Computed values

Compound  Space group  Case  Functional  Remark  Work function [eV]
In2Te(0001) surface  P-3m1  11.0 Å thick film  WC  doubtful  3.49
PtRh4Ti5(101) surface  P4/mmm  11.4 Å thick film  r2SCAN+D3(BJ)  -  3.98